Computed values

| Formula | Symmetry | Functional | Result |
|---|---|---|---|
| Mn2NbSe6 | C2/m | r2SCAN+rVV10 | overall nucleus-to-nucleus thickness of the 2D sheet 3.10 Å; strain ε of the layer when freed from the bulk -0.5 %; bulk layer spacing d 5.95 Å; distance of closest approach between atoms of different layers 3.60 Å |
| triclinic AmI2S2 | P-1 | r2SCAN+rVV10 | overall nucleus-to-nucleus thickness of the 2D sheet 4.12 Å; bulk layer spacing d 6.89 Å; distance of closest approach between atoms of different layers 3.67 Å |
| orthorhombic C6H8MnO4S2 | P2_12_12 | r2SCAN+rVV10 | overall nucleus-to-nucleus thickness of the 2D sheet 8.92 Å; bulk layer spacing d 8.09 Å; distance of closest approach between atoms of different layers 2.18 Å |
| orthorhombic CuSbSe3 | Cmc2_1 | r2SCAN+rVV10 | overall nucleus-to-nucleus thickness of the 2D sheet 6.96 Å; bulk layer spacing d 9.50 Å; distance of closest approach between atoms of different layers 3.44 Å |
| orthorhombic HSe2Y | Pmn2_1 | r2SCAN+rVV10 | overall nucleus-to-nucleus thickness of the 2D sheet 6.69 Å; bulk layer spacing d 8.25 Å; distance of closest approach between atoms of different layers 3.06 Å |
| hexagonal indium monoselenide | P6_3/mmc | r2SCAN+rVV10 | overall nucleus-to-nucleus thickness of the 2D sheet 5.34 Å; strain ε of the layer when freed from the bulk -0.2 %; bulk layer spacing d 8.46 Å; distance of closest approach between atoms of different layers 3.90 Å |
| Ru2TeSe3 | Pm | r2SCAN+rVV10 | overall nucleus-to-nucleus thickness of the 2D sheet 3.30 Å; strain ε of the layer when freed from the bulk -1.1 %; bulk layer spacing d 5.85 Å; distance of closest approach between atoms of different layers 3.34 Å |
| monoclinic HMoO9S2 | P2_1/c | r2SCAN+U+rVV10 | overall nucleus-to-nucleus thickness of the 2D sheet 8.07 Å; bulk layer spacing d 8.19 Å; distance of closest approach between atoms of different layers 2.80 Å |
| monoclinic F4GeZn | C2/c | r2SCAN+rVV10 | overall nucleus-to-nucleus thickness of the 2D sheet 4.44 Å; bulk layer spacing d 6.96 Å; distance of closest approach between atoms of different layers 3.42 Å |
| triclinic AgNbS3 | P-1 | r2SCAN+rVV10 | overall nucleus-to-nucleus thickness of the 2D sheet 5.83 Å; bulk layer spacing d 8.33 Å; distance of closest approach between atoms of different layers 3.49 Å |
| monoclinic PdS2Se4Ta2 | C2/m | r2SCAN+rVV10 | overall nucleus-to-nucleus thickness of the 2D sheet 3.52 Å; bulk layer spacing d 6.07 Å; distance of closest approach between atoms of different layers 3.57 Å |
| monoclinic GeNbTe6 | C2/m | r2SCAN+rVV10 | overall nucleus-to-nucleus thickness of the 2D sheet 4.64 Å; bulk layer spacing d 6.74 Å; distance of closest approach between atoms of different layers 3.96 Å |
| HgBr2 | P-3m1 | r2SCAN+rVV10 | overall nucleus-to-nucleus thickness of the 2D sheet 3.20 Å; strain ε of the layer when freed from the bulk -0.2 %; bulk layer spacing d 6.24 Å; distance of closest approach between atoms of different layers 3.84 Å |
| orthorhombic AlClS | Pca2_1 | r2SCAN+rVV10 | overall nucleus-to-nucleus thickness of the 2D sheet 5.58 Å; bulk layer spacing d 7.49 Å; distance of closest approach between atoms of different layers 3.70 Å |
| triclinic Br2Se2V | P-1 | r2SCAN+rVV10 | overall nucleus-to-nucleus thickness of the 2D sheet 4.05 Å; bulk layer spacing d 6.49 Å; distance of closest approach between atoms of different layers 3.62 Å |
| orthorhombic AgO7Se2Ta | Cmcm | r2SCAN+rVV10 | overall nucleus-to-nucleus thickness of the 2D sheet 4.49 Å; bulk layer spacing d 5.34 Å; distance of closest approach between atoms of different layers 2.81 Å |